| Formula | Space group | Case | Theory | Result |
|---|---|---|---|---|
| SbP2O6 | Cmcm | (111) surface, ending in half a plane of O over PO | r²SCAN | isotropic surface stress f (tensile positive) 1.4 N/m |
| CuLaS2 | P2_1/c, monoclinic | Cu-on-La antisite defect (CuLa) | HSE | charge-state transition level (1-/2-) referenced to the VBM 0.93 eV; charge-state transition level (1-/2-) under the CBM 1.27 eV |
| SbAsO4 | P2_1/m, monoclinic | neutral O vacancy (VO), Wyckoff position 4f at (0.18, 0.56, 0.22), in the O-rich limit | r2SCAN+rVV10 | formation energy of the unrelaxed defect 2.90 eV; total moment difference (final − initial) 0.0 μB |
| HfS3 | Cmcm, orthorhombic | (010) slab, 2 S termination above Hf | r2SCAN+rVV10 | theoretical surface bandgap E_g 1.23 eV |